{"compound": "Ta2AlC MAX phase", "space_group": "P63/mmc", "experimental value": "density = 11.46 g/cm³", "method": "r2SCAN meta-GGA", "crystal density [g/cm3]": 11.67, "formation energy with respect to competing phases [meV per atom]": 5, "cohesive energy per atom [eV atom⁻¹]": 7.37, "density of states at the Fermi energy [per eV per atom]": 0.31}
{"compound": "Hf3GaN", "space_group": "Cmcm", "method": "r2SCAN meta-GGA", "crystal density [g/cm3]": 12.63, "formation energy with respect to competing phases [meV per atom]": -48, "cohesive energy per atom [eV atom⁻¹]": 6.53, "density of states at the Fermi energy [per eV per atom]": 0.47}